PdIn2Br4Cl2 [I4/mmm, #139], -0.5% [001] uniaxial strain by r2SCAN-L => volume per atom 28 Å3/atom